bare C54-TiSi2(001), surface Ti atom (bonded to H and 8 Si; level with the adsorbate-free surface's top heavy atom) beside intact adsorbed SiH3(NiPr2), coverage 0.64 per nm²
functional: r²SCAN on r²SCAN+rVV10 geometries
remark: the thin slab distorts; the surface is metastable, as it has a lower form; a bond of the surface opens
atoms-in-molecules (AIM) charge on Ti in the ground state: 1.27 e
QTAIM charge of Ti in the presence of the core hole, including the hole's charge: 0.87 e